{"formula": "Sr₂HfZrO₆ (001) surface", "sg": "P2₁/c, No. 14", "case": "film thickness 8.8 Å", "xc": "DFT-PBE", "ionization potential [eV]": 5.7}
{"formula": "ferroelectric LiNbO3", "sg": "R3c", "case": "(11-20) surface, 5.1 Å film", "xc": "DFT-PBE", "ionization potential [eV]": 6.5}
{"formula": "YAlN₂ (11-20) surface", "sg": "R-3m, No. 166", "case": "film thickness 6.4 Å", "xc": "DFT-PBEsol", "ionization potential [eV]": 3.3}
{"formula": "titanium orthosilicate (100) surface", "sg": "Cmmm, No. 65", "case": "film thickness 9.4 Å", "xc": "DFT-PBEsol", "ionization potential [eV]": 7.5}
{"formula": "Cu₂InAlO₄ (010) surface", "sg": "C2/m, No. 12", "case": "film thickness 7.6 Å", "xc": "DFT-PBE", "ionization potential [eV]": 4.5}
{"formula": "indium(II) sulfide", "sg": "P6₃/mmc, No. 194", "case": "free-standing 2D crystal, 3-layer", "xc": "rev-vdW-DF2", "ionization potential [eV]": 6.2}
{"formula": "1T-stannic selenide", "sg": "P-3m1, No. 164", "case": "free-standing 2D crystal, 5-layer", "xc": "PBE+D3(BJ)", "ionization potential [eV]": 5.8}
{"formula": "h-MgO", "sg": "P63/mmc", "case": "(11-20) surface, 8.8 Å film", "xc": "DFT (LDA)", "ionization potential [eV]": 5.5, "experimental value": "MgO (Fm-3m): ionisation energy 6.7 eV (MIES)"}
{"formula": "In4AlP3Sb2", "sg": "Cm", "case": "(010) surface, 8.5 Å film", "xc": "revPBE+D3(BJ)", "ionization potential [eV]": 4.9}
{"formula": "Pb4SnTe5", "sg": "R-3m", "case": "(11-20) surface, 4.5 Å film", "xc": "hybrid DFT (HSE06)", "ionization potential [eV]": 5.0}
{"formula": "Ge₂N₂O (010) surface", "sg": "Cmc2₁, No. 36", "case": "film thickness 11.7 Å", "xc": "DFT-PBE", "ionization potential [eV]": 6.6}
{"formula": "9R-zinc monosulfide (11-20) surface", "case": "film thickness 5.6 Å", "xc": "DFT-PBE", "ionization potential [eV]": 6.2, "experimental value": "ZnS (phase not stated): ionisation energy 7.5 eV (photothreshold)"}